Simulation summary

| Crystal | Symmetry | Case | Functional | Remark | Result |
|---|---|---|---|---|---|
| (Lu, Nb)-codoped t-HfO₂ (P42/nmc) with dopants on 3.12% and 3.12% of cation sites, respectively | - | stress-free, one quasi-random Hf30LuNbO64 cell | hybrid DFT (HSE06) | not checked against measurements | calculated bandgap energy (counting any defect levels) 5.11 eV |
| β-trisilicon tetranitride | - | interstitial H neighboring interstitial O, charge +1, atom: N with 1 O at 1.49 Å and 3 Si at 1.88 to 1.89 Å, 1.5 Å from the defect | PBEsol ΔSCF on r²SCAN geometries | such values missed their lab check; less sure, as charge may have moved towards the hole | N 1s binding energy shift with respect to the corresponding site in the pristine bulk 3.64 eV; N 1s BE shift referenced to the mean over N sites in the pristine host 3.74 eV |
| loss of F⁻ from HfF₄(OH₂) on gas-phase electron attachment to leave neutral HfF₃(OH₂) | - | - | ωB97M-V//ωB97X-D3(BJ) | not checked against measurements | reaction threshold energy from thermochemistry at 0 K 3.66 eV |
| Ag₃Al₂La | P6/mmm | r2SCAN structure | hybrid DFT (HSE06) | - | G/A (ballistic) across (0001) 0.544 ×10¹⁵ S/m²; G/A (ballistic) across (101̄0) 0.454 ×10¹⁵ S/m²; G/A (ballistic) across (112̄0) 0.465 ×10¹⁵ S/m²; G/A (ballistic) across (101̄1) 0.562 ×10¹⁵ S/m² |
| aqueous ligand exchange [In(H₂O)₆]³⁺ + C₄H₅NO₄²⁻ → [In(C₄H₅NO₄)(H₂O)₃]⁺ + 3 H₂O | - | ligand, in any protonation state: L-aspartate | PBE0-D3(BJ)/SMD//B3LYP-D4 with no outer waters | the same calculation in ωB97M-V/SMD missed its lab check; the method's mean absolute error on like measurements is 8.8 log units | common logarithm of the equilibrium binding constant at 25 °C 29.3 |
| amorphous In-Ga-Zn oxide (In:Ga:Zn = 3:2:1) | - | In atom (neighbours O at 2.13, 2.16, 2.20, 2.21, 2.23 and 2.36 Å; nearest metal Ga at 3.16 Å; 2.63 Å from the defect) at interstitial H (charge 0; as H on metal; nearest metals Ga at 1.9 Å, In at 2.4 Å, In at 2.5 Å, In at 2.6 Å and Ga at 2.9 Å) | HSE06 on r²SCAN geometries | a learned potential made the glass; this form is never the stable one in HSE06 | s-orbital spin population in the atom's PAW sphere -0.002 electrons; p-projected spin density integrated over the atomic PAW sphere -0.003 electrons; d component of the site-projected spin magnetisation (PAW sphere) -0.001 electrons |
| reaction Ru(CO)4(g) + 2 [Al(CH3)2Cl]2(g) → RuAl2(s) + 2 Al(CH3)Cl2(g) + 4 CO(g) + 6 CH3(g) | - | - | optB88-vdW//rev-vdW-DF2 | this method missed its lab check, putting depositions too far uphill | electronic energy of reaction 13.70 eV; reaction free energy at 200 °C with each gas at 1 bar 6.77 eV; reaction free energy at 300 °C with each gas at 1 bar 5.50 eV; reaction free energy at 400 °C with each gas at 1 bar 4.25 eV |
| interstitial N in a W(110)/m-HfO₂(010)/W(110) stack | - | 1.3 Å from the electrode's outer plane at interface 1, 9.4×10¹³ per cm² | LAK | one site in one model | change in the electrode's Bader electron count caused by the defect -1.35; Bader partial charge of N -1.66 e |
| free-standing (011) slab of monoclinic (P21/c) Hf₀.₅Zr₀.₅O₂ with 8 cation layers | - | Hf and Zr in alternate planes, with 3 × (O replaced by 2 F) on each face per 38 Å² cell | r²SCAN+rVV10 | not checked against measurements | mean cation Bader charge Q_B in cation layer 7 from the higher-vacuum-level side 2.70 e; mean cation Bader charge Q_B in cation layer 8 from the higher-vacuum-level side 2.73 e |
| N₂H₄ adsorbed on Mo(110) already carrying 2.9 (CH₃)₃CN adsorbates per square nanometre | - | 1.75 nm² cell | rev-vdW-DF2 | this method missed its lab check on clean surfaces | adsorption energy E_ads (negative = bound) -0.98 eV |
| SiO₂ on the Si₃N₄ substrate in model 2 | - | N atom (bonded to 3 Si at 1.68 to 1.82 Å; 2.8 Å from the defect's centre; 6.6 Å into the amorphous Si3N4 from the interface) at an N dangling bond (backed by two Si) (charge -1; 5.1 Å into the amorphous Si3N4 from the interface) in a stack | PBEsol ΔSCF on HSE06 geometries | atoms' shifts narrowly missed their lab check; one small model of the interface | ΔBE (N 1s, same atom, with defect minus without) -0.84 eV; contribution of initial-state effects to the nitrogen 1s XPS shift compared with the same atom without the defect -0.82 eV; contribution of final-state screening to the nitrogen 1s XPS shift compared with the same atom without the defect -0.02 eV |
| bond scission in Ta(NH₂)(HI)I₃* to give Ta(NH₂)I₃* and HI* on the N-terminated ε-TaN(101̄1) slab | - | - | r²SCAN+rVV10//rev-vdW-DF2 | this method puts whole depositions too far uphill | reaction energy relative to isolated adsorbed species, without coadsorbate interactions -1.24 eV |
| gaseous SnCl3(OtBu)⁻ | - | doublet, anion of: (tert-butoxo)trichlorotin | ωB97X-D3(BJ) | - | highest Hirshfeld atomic spin density on any Cl atom 0.21; Hirshfeld ρ_spin(OtBu) 0.06 |
| gas-phase reaction of WCl₆ with HN(CH₃)₂ to form W(N(CH₃)₂)Cl₅ by proton transfer and HCl elimination | - | - | transition-state theory with Eckart tunneling on ωB97M-V//ωB97X-D3(BJ) | this method missed its lab check on rates | base-10 logarithm of the high-pressure-limit probability of reaction per collision at 100 °C -15.1; base-10 logarithm of the high-pressure-limit probability of reaction per collision at 200 °C -13.0; base-10 logarithm of the high-pressure-limit probability of reaction per collision at 300 °C -11.7; base-10 logarithm of the high-pressure-limit probability of reaction per collision at 400 °C -10.7 |
| monoclinic hafnium(IV) oxide | P2₁/c | Mo dopant on a Hf site, net spin 1 μB at charge +1 and 2 μB at charge 0 | DFT (r2SCAN) | the host also self-traps holes; from an extrapolated curve; such barriers missed their lab check, and real ones can be far lower | classical barrier to hole trapping by the defect in charge state 0, from configuration-coordinate curves 0.43 eV |
| germanium | Fd3̄m | substitutional Sn on the Ge site at the (111) intrinsic stacking fault, charge 0, relative to its site in the bulk | PBEsol on rescaled r²SCAN geometries (VASP) | not checked against measurements | segregation energy in a hexagonally stacked layer 0.4 Å from the fault centre -0.041 eV; segregation energy in a hexagonally stacked layer 2.9 Å from the fault centre -0.027 eV |
| melt-quenched amorphous InGaZnO₄ (quench rate 270 K/ps) | - | O atom (bonded to 2 In, 1 Ga and 1 Zn; 3.66 Å from the defect) at interstitial H (charge -1; as a hydroxyl; nearest metals Ga at 2.5 Å, Ga at 2.6 Å, Zn at 2.6 Å, Ga at 2.8 Å and Zn at 2.9 Å) | DFT (r2SCAN) | such values missed their lab check; a learned potential made the glass; it may ionize in a larger cell; metals trap two of the electrons, and in HSE06 such forms are almost never as stable as charge +1 | ¹⁷O NMR quadrupolar coupling parameter C_Q -2.18 MHz; EFG asymmetry parameter η 0.88 |
| V_N defect in the interface region of Si₂N₂O on Si(001) | - | 1.7 Å into the amorphous Si2N2O from interface 2, at a site bonded to 3 Si | hybrid DFT (HSE06) | one site in one model | net spin polarization N↑ − N↓ in charge state -1 0.00 Bohr magnetons; d_min(Si–Si) across the vacancy, q = -1 2.37 Å |
| bare Rh(111) surface | - | ordered monolayer of the thiol C18H38S (R-SH → RS* + ½ H2, R = octadecyl) | optB88-vdW on rev-vdW-DF2 geometries | not checked against measurements; a small difference, which magnifies errors | energy change per molecule added on taking the packing density from 4.02 to 4.60 per nm² (negative if energy is released) -3.3 eV; energy change per molecule added on taking the packing density from 4.60 to 5.36 per nm² (negative if energy is released) -2.6 eV |
| α-aluminum(III) oxide | - | interstitial Fe, charge +3, spin 1/2, about Ci symmetry, nucleus: Al with 6 O at 1.80 to 2.10 Å, 2.85 Å from the atom with the most spin, mean of 2 alike, the higher in isotropic coupling's size of 2 such | hybrid DFT (HSE06) | - | ²⁷Al C_Q -3.06 MHz; EFG asymmetry parameter η 0.60; atomic spin population (Voronoi partitioning) 0.002 electrons; s-orbital spin population in the atom's PAW sphere 0.001 electrons; p-projected spin magnetization within the atom's PAW sphere 0.001 electrons |
| 4H-carborundum | - | In dopant on a C site, 4H polytype, hexagonal (h) C site, charge -1, no free-carrier scattering, 1e20 defects/cm³, averaged over directions | r²SCAN + T-matrix and Boltzmann transport | this method missed its lab check on dopants that give free carriers | LTC at 300 K with the defect modelled solely by its mass difference ΔM 160 W/mK |
| dehydrated amorphous SiO₂ with 1.4 free OH groups per nm² and strained, exposed Si atoms | - | inhibitor layer of aniline (bound by aniline → C6H6N* + H*, opening a bond of the surface), 1.45 nm² cell | r²SCAN+rVV10 | this method missed its lab check on layers' densities and losses; one more molecule would fit; one patch of a glass that a learned potential made; sensitive to the site; the slab has a lower form | reaction energy per molecule for raising the grafting density from 0.7 to 1.4 nm⁻² -1.76 eV; reaction energy per molecule for raising the grafting density from 1.4 to 2.1 nm⁻² -1.06 eV |
| EtCOOH adsorbed on Si(100)-(2×1), with one OH and one H on each dimer, and every OH on the same side of the row | - | coverage 0.85 per nm², reacted: 1 of its O on 1 Si, 1 of its C on 1 Si, inserted into a surface bond, and in the surface 1 Si-Si bond opened | RPBE-D3//r²SCAN+rVV10 | not checked against measurements; other products may be lower | reactive adsorption energy relative to the gas-phase molecule (negative = exothermic) -0.44 eV |
| homogeneous gas reaction WO₂Cl₂ + CH₃ → WO₂Cl + CH₃Cl (abstraction route) | - | - | PW6B95-D3(BJ)//ωB97X-D3(BJ) | the same calculation in ωB97M-V missed its lab check on activation energies; the saddle lies below the separated products; strong spin-orbit coupling is left out | ΔH‡ (298 K, doublet path, vs. separated reactants) 50.1 kJ/mol |
| the reaction CH3N* → CH2N* + H* on Si-terminated PtSi(011) (axes b < a < c) | - | - | RPBE//rev-vdW-DF2 | the surface itself rearranges | activation barrier relative to the adsorbed reactant 0.54 eV |
| the intermediate in the aqueous cleavage of the Si-Cl bond of Si(SiH3)3-Cl (a cluster model of silicon after a halogen's etch) by F⁻ | - | 4 further explicit waters, etchant at 1 mol/L, associative path; at this point: adduct | B3LYP-D4/C-PCM | - | r(Si–Cl_leaving) 2.733 Å; Si–F distance to the incoming group 1.722 Å; angle between the newly formed bond and the leaving-group bond 179 ° |
| monolayer MoS2, with one top S in 16 missing | - | etch step Cl2(g) → Cl (held as an anion, near the surface but with no covalent bond to it) + Cl (on 3 Mo) (Cl2 breaking its Cl-Cl bond), 1.40 nm² cell | r²SCAN+rVV10 | - | change in outward dipole moment per cell from the initial surface to the adsorbed products -0.73 e Å |
| cluster of 2 Cu atoms on a WSe₂ monolayer | - | unreacted with the surface | rev-vdW-DF2 | the same calculation in r2SCAN+rVV10 missed its lab check | energy of the heaped or upright form less the flat-lying form -0.19 eV |
| clean GaN(10-10) | - | band of the torsion of OH bonded to Ga (one mode per cell) at the reacting site after the step H2O(g) → OH* + H* (at two bonded surface atoms (bare Ga and bare N)), 1.3 nm² cell | DFT (PBEsol) | not checked against measurements; the product may have lower forms; rough, from few k-points | integrated IR absorption intensity per cell, summed over both in-plane polarisations 110 km/mol |
| Cd–Cs pair (neutral atoms, isolated) | - | lowest electronic state found, relative to the separate atoms | scalar-relativistic MP2 | not checked against measurements | two-body interaction energy at 1.6 Å separation 29.31 eV; two-body interaction energy at 1.8 Å separation 15.33 eV; two-body interaction energy at 2 Å separation 8.493 eV; two-body interaction energy at 2.2 Å separation 4.954 eV; two-body interaction energy at 2.4 Å separation 3.007 eV; two-body interaction energy at 2.6 Å separation 1.866 eV |
| amorphous In-Ga-Zn oxide (In:Ga:Zn = 1:3:6) | - | O atom (bonded to 2 In and 1 Zn at 1.90 to 2.11 Å), defect-free, quenched sample 3 | r²SCAN with semicore states | such values missed their lab check; a learned potential made the glass | ¹⁷O NMR quadrupolar coupling parameter C_Q 5.97 MHz |
| N₂H₄* → 2 NH₂* on Ru(101̄1) | - | - | harmonic transition-state theory on RPBE//rev-vdW-DF2 | - | log10 k_fwd (s⁻¹) at 200 °C 9.4; log10 k_fwd (s⁻¹) at 300 °C 10.0; log10 k_fwd (s⁻¹) at 400 °C 10.5; lg(k_rev/s⁻¹) at 300 °C, site-normalised, unit coverages -8.0; log₁₀ of the surface reaction probability per collision from the gas phase at 300 °C -0.1 |